1. rhombohedral Cu2SnSe2Br2 (#166): r2SCAN, with independent particles film extinction coefficient at 193 nm 1.35, thin-film refractive index (n) at λ = 193 nm 2.10
2. orthorhombic TiGeVO6 (#33): r2SCAN+U with the gap of HSE06, with independent particles film extinction coefficient at 193 nm 1.26, thin-film refractive index (n) at λ = 193 nm 2.28
3. B2 RuAl (#221): r2SCAN, with independent particles film extinction coefficient at 193 nm 0.80, thin-film refractive index (n) at λ = 193 nm 2.29, layer thickness d (OD = 3, λ = 193 nm) 130 nm
4. tetragonal In8Al intermetallic (#139): r2SCAN, with independent particles film extinction coefficient at 193 nm 1.85, thin-film refractive index (n) at λ = 193 nm 0.10
5. monoclinic La2HPO2 (#8): r2SCAN+D4 with the gap of HSE06, with independent particles film extinction coefficient at 193 nm 1.15, thin-film refractive index (n) at λ = 193 nm 2.74
6. monoclinic Ca7Pd3O12 (calcium palladium oxide) (#5): r2SCAN with the gap of HSE06, with independent particles film extinction coefficient at 193 nm 1.12, thin-film refractive index (n) at λ = 193 nm 2.29
7. orthorhombic NiB (nickel boride) (#63): r2SCAN, with independent particles film extinction coefficient at 193 nm 1.76, thin-film refractive index (n) at λ = 193 nm 2.25, layer thickness d (OD = 3, λ = 193 nm) 59 nm
8. orthorhombic Pd5Au2O8 (palladium gold oxide) (#71): r2SCAN, with independent particles film extinction coefficient at 193 nm 1.51, thin-film refractive index (n) at λ = 193 nm 1.93
9. trigonal BiMnSbO6 (#149): r2SCAN+rVV10 with the gap of HSE06, with independent particles film extinction coefficient at 193 nm 1.32, thin-film refractive index (n) at λ = 193 nm 2.40
10. zinc blende MgTe: r2SCAN+rVV10 with the gap of HSE06, with independent particles film extinction coefficient at 193 nm 1.89, thin-film refractive index (n) at λ = 193 nm 2.20
11. triclinic Gd3Y13O24 (gadolinium yttrium oxide) (#1): r2SCAN with the gap of HSE06, with independent particles film extinction coefficient at 193 nm 0.22, thin-film refractive index (n) at λ = 193 nm 2.55
12. orthorhombic Gd3RuN4 (gadolinium ruthenium nitride) (#47): r2SCAN, with independent particles film extinction coefficient at 193 nm 1.45, thin-film refractive index (n) at λ = 193 nm 2.27
13. rhombohedral ordered Sn0.25Ge0.75Te (#160): r2SCAN+rVV10 with the gap of HSE06, with independent particles film extinction coefficient at 193 nm 2.13, thin-film refractive index (n) at λ = 193 nm 0.97
14. orthorhombic Ta3Ge (tantalum germanide) (#63): r2SCAN, with independent particles film extinction coefficient at 193 nm 2.33, thin-film refractive index (n) at λ = 193 nm 1.85, layer thickness d (OD = 3, λ = 193 nm) 45 nm
15. tetragonal SrMg3GeN4 (#84): r2SCAN with the gap of HSE06, with independent particles film extinction coefficient at 193 nm 1.02, thin-film refractive index (n) at λ = 193 nm 2.10
16. cubic Mn3ScO6 (manganese scandium oxide) (#206): r2SCAN with the gap of HSE06, with independent particles film extinction coefficient at 193 nm 1.13, thin-film refractive index (n) at λ = 193 nm 2.55
17. hexagonal Ni2MnS3 (nickel manganese sulfide) (#194): r2SCAN with the gap of HSE06, with independent particles film extinction coefficient at 193 nm 1.41, thin-film refractive index (n) at λ = 193 nm 2.39
18. monoclinic Cd2ZnI6 (cadmium zinc iodide) (#8): r2SCAN with the gap of HSE06, with independent particles film extinction coefficient at 193 nm 1.17, thin-film refractive index (n) at λ = 193 nm 2.56
19. tetragonal CdZn2TeBr4 (#119): r2SCAN with the gap of HSE06, with independent particles film extinction coefficient at 193 nm 1.10, thin-film refractive index (n) at λ = 193 nm 2.23
20. ZrSb4O8 (P-4b2): r2SCAN+rVV10 with the gap of HSE06, with independent particles film extinction coefficient at 193 nm 1.19, thin-film refractive index (n) at λ = 193 nm 2.22
21. TaOsAs (Pnma): r2SCAN, with independent particles film extinction coefficient at 193 nm 2.24, thin-film refractive index (n) at λ = 193 nm 2.38, layer thickness d (OD = 3, λ = 193 nm) 46 nm
22. Hf3Bi (Pm-3n): r2SCAN, with independent particles film extinction coefficient at 193 nm 2.36, thin-film refractive index (n) at λ = 193 nm 1.73, layer thickness d (OD = 3, λ = 193 nm) 45 nm
23. monoclinic Rb3Y2ScSe3S3 (#8): r2SCAN with the gap of HSE06, with independent particles film extinction coefficient at 193 nm 1.22, thin-film refractive index (n) at λ = 193 nm 2.32
24. hexagonal TaCuSi (tantalum copper silicide) (#189): r2SCAN, with independent particles film extinction coefficient at 193 nm 2.18, thin-film refractive index (n) at λ = 193 nm 2.16, layer thickness d (OD = 3, λ = 193 nm) 48 nm